Computed values

r2SCAN predicts that ScPt2 (space group #62) has a mean net atomic charge of Sc from Bader analysis of 1.69 e and a mean net atomic charge of Pt from Bader analysis of -0.84 e. r2SCAN gives Co5Ni4 (space group #139) a rigidity modulus of 100 GPa, a Young modulus of 261 GPa, a Poisson ratio (ν) of 0.31, a ρ_calc of 9.22 g/cm^3, a bulk modulus −V(∂P/∂V) of 224 GPa and a universal anisotropy index A^U of 1.8. r2SCAN predicts that YZr2Cu6 (space group #191) has a Cu-site V_zz of 6.54 ×10²¹ V/m², an EFG asymmetry parameter η at the Cu site of 0.35, a magnitude of C_Q(Cu) of 34.8 MHz and a frequency of the uppermost Cu NQR line of 17.8 MHz. r²SCAN+rVV10 shifted to the HSE06 gap gives FrRbBr2 (space group #166) an E_onset (direct absorption, α = 1/μm) of 5.25 eV, a calculated optical absorption onset relative to E_g of 0.03 eV, an E_onset (direct absorption, α = 10/μm) of 6.10 eV, a direct absorption coefficient at 589 nm of 0.00 per μm and an ideal solar cell efficiency η (thickness L = 0.5 μm, direct absorption) of 0.0 %. r²SCAN+rVV10 predicts that C5H5CdIN6O (space group #14) has a mean net atomic charge of Cd from Bader analysis of 1.23 e, a mean net atomic charge of C from Bader analysis of 0.68 e, a mean net atomic charge of O from Bader analysis of -1.24 e, a mean net atomic charge of N from Bader analysis of -0.73 e, a mean net atomic charge of H from Bader analysis of 0.32 e and a mean net atomic charge of I from Bader analysis of -0.58 e. r2SCAN gives PdPt4Au2 (space group Cmmm) a mean interband ε″ (800–2500 nm) of 62. r2SCAN gives LaRh5Sn2 (space group #71) a net spin moment of 0.00 μB per atom. r2SCAN gives TiTaFe4 (space group #216) a 3d orbital population per Ti atom (occupied states) of 2.9, a centre of gravity of the occupied Ti 3d states with respect to the Fermi energy of -2.19 eV, a 5d orbital population per Ta atom (occupied states) of 4.1, a centre of gravity of the occupied Ta 5d states with respect to the Fermi energy of -2.75 eV, a 3d orbital population per Fe atom (occupied states) of 6.8 and a centre of gravity of the occupied Fe 3d states with respect to the Fermi energy of -2.77 eV. r2SCAN gives Fe4Ni5Pt (space group #12) a 3d orbital population per Fe atom (occupied states) of 6.6, a centre of gravity of the occupied Fe 3d states with respect to the Fermi energy of -3.25 eV, a 3d orbital population per Ni atom (occupied states) of 8.8, a centre of gravity of the occupied Ni 3d states with respect to the Fermi energy of -2.39 eV, a 5d orbital population per Pt atom (occupied states) of 9.1 and a centre of gravity of the occupied Pt 5d states with respect to the Fermi energy of -4.18 eV. HSE06 predicts that CaLa2ZrO6 (space group #148) has a calculated minimum direct band gap of 5.97 eV and a calculated electronic band gap E_g with SOC included of 5.91 eV. r2SCAN gives Cu2MoO4 (space group #70) a 3d orbital population per Cu atom (occupied states) of 9.6, a copper 3d band centre (filled states only, valence band top at zero) of -1.52 eV, a 4d orbital population per Mo atom (occupied states) of 3.5, a molybdenum 4d band centre (filled states only, valence band top at zero) of -6.19 eV, a 2p orbital population per O atom (occupied states) of 4.9 and an oxygen 2p band centre (filled states only, valence band top at zero) of -5.01 eV. r2SCAN predicts that Y2PdPt3Al2 (space group #156) has a rigidity modulus of 47.1 GPa, a Young modulus of 126 GPa, a Poisson ratio (ν) of 0.34, a ρ_calc of 10.3 g/cm^3, a bulk modulus −V(∂P/∂V) of 129 GPa and a universal anisotropy index A^U of 0.09.